FePd7 in #225, biaxially strained by +2.25% in the (110) plane | DFT-HSE06 | computed VBM–CBM gap: 0.00 eV
WSe2 (tungsten diselenide) in #187, biaxially strained by +3% in the (0001) plane | HSE06+D3 | strain component in the direction normal to (0001): -1.017 %
Fe2SiGe in P21 | DFT-HSE06 | net spin moment: 0.97 μB per atom; vs measured: FeSi0.5Ge0.5 (alloy, P213): saturation moment per atom 0.1 μB (polycrystal, spontaneous moment)
C2H6Cd in P21/c, on the lattice of C2H6Zn | r²SCAN+D3(BJ) | electron effective mass: 1.98 m_0